{"formula": "4H-CSi", "sg": "No. 186", "case": "tungsten at an interstitial site, 4H polytype, charge +3, spin 1/2, about Cs symmetry, nucleus: W with 6 C at 1.98 to 2.48 Å and 5 Si at 2.25 to 2.50 Å, part of the defect and with the most spin", "xc": "r2SCAN on HSE06 geometries", "remark": "transition-metal guests' couplings missed their lab check; the orbital term is left out, and may be large; the isotropic part lacks core polarization; in a test radical the isotropic part was over 25% off the all-electron value", "dipolar hyperfine constant T(¹⁸³W) (A∥ = A_iso + 2T) [MHz]": -13.8}
{"formula": "GaInO4Zn", "sg": "No. 10", "case": "vacancy–tungsten complex (v_In–W_In), Ga and Zn ordered in rows, charge +2, spin 1, on the In site with 6 O at a mean 2.19 Å and the In site with 6 O at a mean 2.19 Å, about C2 symmetry, nucleus: W with 6 O at 1.80 to 2.07 Å, part of the defect, 5.2 Å from the atom with the most spin", "xc": "DD-PBE0 on HSE06 geometries", "remark": "transition-metal guests' couplings missed their lab check; the isotropic part lacks core polarization", "dipolar hyperfine constant T(¹⁸³W) (A∥ = A_iso + 2T) [MHz]": 0.01}